First-principles data

a-InGaZnO<sub>4</sub> model prepared by cooling at 270 K/ps, O atom (bonded to 2 Ga at 1.77 to 1.78 Å), quenched structure 3, no defects | HSE06 on r2SCAN geometries (remark: such values missed their lab check; a learned potential made the glass) | nuclear quadrupole coupling constant C_Q of ¹⁷O -7.11 MHz